First-principles data

When the (1 0 0) surface plane of AlHf2 (I4/mcm) (film thickness 6.8 Å) is calculated with r2SCAN+rVV10+SOC, the density of states within about 0.2 eV of the Fermi level is 0.744 states/eV per atom.
When the (1 1 0) surface plane of Ru3NbGe2 (P4/mmm) (film thickness 6.3 Å) is calculated with r²SCAN, the density of states within about 0.2 eV of the Fermi level is 0.457 states/eV per atom.